{"compound": "a bilayer of α-In2Se3-type Al2Se3 (fourfold side down) with its upper layer shifted 1/6 of the cell's long diagonal from AbBcA AbBcA stacking", "system": "sites lettered from the bottom, anions in capitals, AbBcA BcCaB is at 1/3", "method": "r2SCAN+rVV10", "remark": "not checked against measurements; rough, as the gap is nearly or fully closed", "ΔE relative to AbBcA BcCaB stacking [meV per unit cell]": 40.53, "interlayer distance between facing atomic planes [angstrom]": 3.654, "electrostatic potential jump from the vacuum below to the vacuum above [mV]": -3807.1}